Calculated properties

Compound, Theory, Remark, Result
"Cr/Pd(111) (single adatom, B step, triangular microfacet)", DFT (PBEsol), "the adatom is metastable, as it's lower once it enters or rearranges the surface", distance to the nearest Pd atom (at the step's foot) 2.41 Å; Bader charge (at the step's foot) 0.83 e; magnitude of its Hirshfeld spin moment (at the step's foot) 3.38 μB
one molybdenum adatom on a 1×1 commensurate palladium overlayer two atomic layers thick on W(110), r2SCAN+rVV10, probably depends on the cell's size; the added element's arrangement is assumed, distance to the nearest Pd atom (at the easiest hop's saddle) 2.31 Å; height above the clean surface's outermost atom (at the easiest hop's saddle) 0.50 Å; Bader charge (at the easiest hop's saddle) 0.95 e; magnitude of its Hirshfeld spin moment (at the easiest hop's saddle) 1.40 μB